First-principles data

AM05 run on Ba4BiSe2 (I41/amd), neutral Se vacancy, 28-atom cell, from the pure elements (remark: doubtful: it includes the strain energy of another functional's geometry) finished: formation energy = 5.0 eV
optB88-vdW run on Cs₂GaLi₃O₄ (#72), neutral antisite Ga on the Li sublattice (site 1 of 2), relative to the pure elements, supercell of 40 atoms (remark: doubtful: it includes the strain energy of another functional's geometry) finished: formation energy = 4.1 eV